Calculated properties

Compound; System; Functional; Remark; Result
initially bare GaN(10-10), after adsorbing 6.1 F per nm²; 0.99 nm² cell; r²SCAN+rVV10; a rebuilt layer, which a real surface needn't reach; number of broken back bonds per cell 8
free-OH-terminated a-SiO₂, reconstructed, then dosed with HF at 5.5 nm⁻²; recoil ejection of H from the surface, kick along the outward normal to the H atom and not to its ligands, which has 1 H-F bond to the surface or its ligands and lies 2.42 Å below the highest atom, 1.45 nm² cell at 0 K, one trajectory after a recoil of 6.378 eV, the departing fragment being the kicked atoms with any ligands that hung on them, less any that have broken away; r²SCAN molecular dynamics; a learned potential made the glass; restoring force on the departing fragment at 35.71 fs 0.13 eV/Å
gaseous ScF3; name: scandium trifluoride; binary-encounter-Bethe (BEB) theory on G0W0 levels//ωB97X-D3(BJ); not checked against measurements; "total ionization cross section at an incident electron energy of 200 eV 6.31 Å²; total ionization cross section at an incident electron energy of 500 eV 4.18 Å²; total ionization cross section at an incident electron energy of 1000 eV 2.67 Å²"
bimolecular gas-phase abstraction step GeH₃ + NiCl₂ → GeH₃Cl + NiCl; -; r²SCAN-D4//ωB97X-D3(BJ); the same calculation in ωB97M-V missed its lab check on transition metals' reaction enthalpies; ΔH of reaction at 298 K 0.5 kJ mol⁻¹